First-principles data

| crystal | system | method | remark | mean cation Bader charge QB in cation layer 1 from the higher-vacuum-level side [e] | mean cation Bader charge QB in cation layer 2 from the higher-vacuum-level side [e] | mean cation Bader charge QB in cation layer 3 from the higher-vacuum-level side [e] | mean cation Bader charge QB in cation layer 4 from the higher-vacuum-level side [e] | mean cation Bader charge QB in cation layer 5 from the higher-vacuum-level side [e] |
|---|---|---|---|---|---|---|---|---|
| a free-standing (111) film of 5 cation layers cut from non-polar orthorhombic (Pbcn) Hf0.5Zr0.5O2 | indexed on a 4.9 × 5.7 × 5.2 Å cell, Hf and Zr in alternate planes, with 2 × (O replaced by 2 F) on each face per 48 Å² cell | r²SCAN+rVV10 | not checked against measurements | 2.70 | 2.68 | 2.68 | 2.68 | 2.70 |